Simulation summary

Compound & Case & Theory & Remark & Initial-state In 1s core-level binding energy shift relative to the In average in the defect-free film [eV] & Initial-state indium 1s core-electron binding energy minus that of the same atom without the defect [eV] \\
\hline
amorphous In-Ga-Zn oxide (In:Ga:Zn = 5:1:3) & In atom (bonded to 6 O; 3.55 Å from the defect) at interstitial H (charge -1; as a hydroxyl; nearest metals Zn at 2.6 Å, In at 2.6 Å, Zn at 3.0 Å, In at 3.0 Å and In at 3.2 Å) & r²SCAN & not checked against measurements; a learned potential made the glass; it may ionize in a larger cell; metals trap two of the electrons, and in HSE06 such forms are almost never as stable as charge +1; includes a lasting rearrangement of the glass; without the cell's charged background, about 0.2 eV higher per unit of positive charge; with the core hole its sign may differ & -0.07 & 0.01 \\
In-Ga-O in the amorphous phase (In:Ga at. ratio 2:1) & In atom (bonded to 6 O; 3.59 Å from the defect) at an O vacancy (charge 0; the missing O was bonded to 4 In; nearest metals In at 1.9 Å, In at 2.1 Å, In at 2.2 Å, In at 2.6 Å and In at 3.6 Å) & r²SCAN & not checked against measurements; a learned potential made the glass; it may ionize in a larger cell; with the core hole its sign may differ & -0.34 & -0.06 \\
non-crystalline In–Ga–Zn oxide with [In]:[Ga]:[Zn] = 4:1:1 & In atom (with a share of the trapped electrons; neighbours O at 2.02, 2.14 and 2.19 Å; nearest metal Ga at 2.77 Å; 2.6 Å from the defect) at interstitial H (charge -1; as a hydroxyl; nearest metals In at 2.6 Å, In at 2.6 Å, Zn at 2.7 Å, In at 2.8 Å and In at 2.8 Å) & r²SCAN & not checked against measurements; a learned potential made the glass; metals trap two of the electrons, and in HSE06 such forms are almost never as stable as charge +1; without the cell's charged background, about 0.2 eV higher per unit of positive charge; with the core hole its sign may differ & 0.17 & 0.43 \\
amorphous InGaZnO$_4$ with a low mass density of 4.75 g cm⁻³ & In atom (bonded to 5 O; 2.96 Å from the defect) at interstitial H (charge +1; as a hydroxyl; nearest metals In at 2.6 Å, In at 2.6 Å, In at 3.0 Å, Ga at 3.0 Å and Zn at 3.3 Å) & r²SCAN & not checked against measurements; a learned potential made the glass; without the cell's charged background, about 0.2 eV higher per unit of positive charge; with the core hole its sign may differ & 0.02 & 0.11 \\
amorphous In-Ga-Zn oxide (In:Ga:Zn = 2:1:1) & In atom (bonded to 6 O; 2.53 Å from the defect) at interstitial H (charge -1; as a hydroxyl; nearest metals In at 2.5 Å, Zn at 2.5 Å, In at 2.6 Å, In at 2.6 Å and Zn at 2.7 Å) & r²SCAN & not checked against measurements; a learned potential made the glass; metals trap two of the electrons, and in HSE06 such forms are almost never as stable as charge +1; without the cell's charged background, about 0.2 eV higher per unit of positive charge; with the core hole its sign may differ & 0.30 & -0.07 \\
amorphous In-Ga-Zn oxide (In:Ga:Zn = 10:1:1) & In atom (bonded to 5 O; to 6 O without the defect; 2.55 Å from the defect) at interstitial H (charge -1; as a hydroxyl; nearest metals In at 2.6 Å, In at 2.6 Å, In at 2.8 Å, In at 2.9 Å and In at 3.0 Å) & r²SCAN & not checked against measurements; a learned potential made the glass; it may ionize in a larger cell; metals trap two of the electrons, and in HSE06 such forms are almost never as stable as charge +1; includes a lasting rearrangement of the glass; without the cell's charged background, about 0.2 eV higher per unit of positive charge; with the core hole its sign may differ & 0.25 & -0.02 \\
In-Ga-O in the amorphous phase (In:Ga at. ratio 3:1) & In atom (bonded to 5 O; 3.76 Å from the defect) at an O vacancy (charge 0; the missing O was bonded to 4 In; nearest metals In at 1.9 Å, In at 2.1 Å, In at 2.3 Å, In at 3.0 Å and Ga at 3.2 Å) & r²SCAN & not checked against measurements; a learned potential made the glass; it may ionize in a larger cell; with the core hole its sign may differ & 0.10 & -0.03 \\
non-crystalline In–Ga–Zn oxide with [In]:[Ga]:[Zn] = 1:1:2 & In atom (with a share of the trapped electrons; neighbours O at 2.13, 2.16, 2.22 and 2.28 Å; nearest metal In at 2.94 Å; 2.8 Å from the defect) at interstitial H (charge -1; as a hydroxyl; nearest metals Zn at 2.3 Å, In at 2.5 Å, In at 2.8 Å, Zn at 2.8 Å and Ga at 3.1 Å) & r²SCAN & not checked against measurements; a learned potential made the glass; it may ionize in a larger cell; metals trap two of the electrons, and in HSE06 such forms are almost never as stable as charge +1; includes a lasting rearrangement of the glass; without the cell's charged background, about 0.2 eV higher per unit of positive charge; with the core hole its sign may differ & 0.09 & 0.21 \\
non-crystalline In–Ga–Zn oxide with [In]:[Ga]:[Zn] = 4:2:3 & In atom (bonded to 4 O; 3.91 Å from the defect) at interstitial H (charge -1; as a hydroxyl; nearest metals Zn at 2.4 Å, Zn at 2.6 Å, Ga at 2.7 Å, In at 2.8 Å and In at 2.8 Å) & r²SCAN & not checked against measurements; a learned potential made the glass; metals trap two of the electrons, and in HSE06 such forms are almost never as stable as charge +1; without the cell's charged background, about 0.2 eV higher per unit of positive charge; with the core hole its sign may differ & 0.49 & -0.04 \\
non-crystalline In–Ga–Zn oxide with [In]:[Ga]:[Zn] = 2:1:3 & In atom (with a share of the trapped electrons; neighbours O at 2.10, 2.17 and 2.28 Å; nearest metal Ga at 2.66 Å; 1.72 Å from the defect) at an O vacancy holding one H (charge -1; as H on metal; the missing O was bonded to 1 In, 2 Ga and 1 Zn; nearest metals Ga at 1.3 Å, In at 1.7 Å, Zn at 2.7 Å, Ga at 3.1 Å and Zn at 3.3 Å) & r²SCAN & not checked against measurements; a learned potential made the glass; metals trap two of the electrons, and in HSE06 such forms are almost never as stable as charge +1; without the cell's charged background, about 0.2 eV higher per unit of positive charge; with the core hole its sign may differ & 0.33 & -0.07 \\
non-crystalline In–Ga–Zn oxide with [In]:[Ga]:[Zn] = 5:1:6 & In atom (bonded to 5 O; 3.97 Å from the defect) at an O vacancy holding two H (charge +2; as one H on metal and a hydroxyl; the missing O was bonded to 3 In; nearest metals In at 2.0 Å, In at 2.3 Å, In at 2.6 Å, In at 2.9 Å and In at 3.3 Å) & r²SCAN & not checked against measurements; a learned potential made the glass; without the cell's charged background, about 0.2 eV higher per unit of positive charge; with the core hole its sign may differ & 0.14 & 0.09 \\
In-Zn-O in the amorphous phase (In:Zn at. ratio 1:2) & In atom (bonded to 6 O; 3.71 Å from the defect) at an O vacancy holding two H (charge 0; as two H on metals; the missing O was bonded to 4 In; nearest metals In at 2.3 Å, In at 2.6 Å, In at 2.6 Å, In at 2.8 Å and Zn at 3.0 Å) & r²SCAN & not checked against measurements; a learned potential made the glass; with the core hole its sign may differ & 0.05 & -0.08 \\
In$_2$O$_3$ in the amorphous phase & In atom (bonded to 5 O; to 6 O without the defect; 3.91 Å from the defect) at interstitial H (charge -1; as a hydroxyl; nearest metals In at 2.6 Å, In at 2.7 Å, In at 2.8 Å, In at 2.9 Å and In at 2.9 Å) & r²SCAN & not checked against measurements; a learned potential made the glass; it may ionize in a larger cell; metals trap two of the electrons, and in HSE06 such forms are almost never as stable as charge +1; includes a lasting rearrangement of the glass; without the cell's charged background, about 0.2 eV higher per unit of positive charge; with the core hole its sign may differ & 0.07 & 0.00 \\
amorphous In-Ga-Zn oxide (In:Ga:Zn = 1:2:1) & In atom (bonded to 5 O; to 6 O without the defect; 2.52 Å from the defect) at an O vacancy (charge +2; the missing O was bonded to 1 In, 2 Ga and 1 Zn; nearest metals Ga at 2.4 Å, Zn at 2.5 Å, In at 2.5 Å, Ga at 2.8 Å and Ga at 3.6 Å) & r²SCAN & not checked against measurements; a learned potential made the glass; without the cell's charged background, about 0.2 eV higher per unit of positive charge; with the core hole its sign may differ & 0.19 & 0.37 \\
amorphous In-Ga-Zn oxide (In:Ga:Zn = 3:1:2) & In atom (bonded to 5 O; 3.68 Å from the defect) at an O vacancy holding two H (charge 0; as two H on metals; the missing O was bonded to 4 In; nearest metals In at 1.9 Å, In at 2.2 Å, In at 2.4 Å, In at 2.4 Å and Ga at 3.4 Å) & r²SCAN & not checked against measurements; a learned potential made the glass; with the core hole its sign may differ & 0.28 & 0.03 \\